Calculated properties

bare Cu(111) relative to amorphous HfO2 carrying F at 6.7 nm⁻², initial uptake of HfCl4 with no inhibitor, 10 Pa precursor partial pressure / transition-state theory on rev-vdW-DF2//r2SCAN+rVV10 (no better than guessing on published processes) (remark: this method missed its lab check on sticking probabilities; first steps on ideal surfaces, not a film's selectivity; one patch of a glass that a learned potential made; the limits are for a further step that takes 1 s or no time; the slab has a lower form; this approach missed its lab check on selectivity; uptake on fluorinated HfO2 may be too high) / lower limit of log10 of the uptake rate on Cu(111) over that on fluorinated HfO2 (150 °C) -8.8 / lower limit of log10 of the uptake rate on Cu(111) over that on fluorinated HfO2 (250 °C) -10.2 / lower limit of log10 of the uptake rate on Cu(111) over that on fluorinated HfO2 (350 °C) -11.1 / upper limit of log10 of the uptake rate on Cu(111) over that on fluorinated HfO2 (150 °C) 2.0 / upper limit of log10 of the uptake rate on Cu(111) over that on fluorinated HfO2 (250 °C) 5.0 / upper limit of log10 of the uptake rate on Cu(111) over that on fluorinated HfO2 (350 °C) 6.9